Simulation summary

| Crystal | Space group | System | Functional | Vacuum work function [eV] | lab value |
|---|---|---|---|---|---|
| rock-salt TaC | Fm-3m | (110) surface, 7.8 Å film | DFT-PBEsol | 4.09 | TaC (Fm-3m): work function 3.8 eV |